Computed values

Ga5P2Sb3 (space group Imm2); LDA (remark: doubtful: it includes the strain energy of another functional's geometry); enthalpy of formation -0.20 eV atom⁻¹
monoclinic NaZr₃O₆ (space group No. 8); vdW-DF; computed band gap Eg 0.00 eV